Calculated properties

formula & space group & method & remark & result \\
\hline
Zr2B & R-3m & r2SCAN, for the best-conducting or the mean polarisation & above a zero of ε1 at 0.69 eV that is too damped to count & energy of the lowest-lying plasmon mode for the most conducting or the mean polarization 17.91 eV \\
Li2GeI4 & Fmm2 & r2SCAN & - & mean atomic volume 32.2 Å³/atom \\
Na3CuO2 & Ibam & r2SCAN & - & mean atomic volume 13.4 Å³/atom \\
ScMgCu$_{4}$ & F$\bar{4}$3m & PBE & - & mass density 6.06 g/cm^3; decomposition energy ΔE$_{d}$ (compound minus competing phases) -31 meV per atom; energy of cohesion 3.52 eV/atom; electronic density of states at the Fermi level N(E$_{F}$) 0.49 per eV per atom \\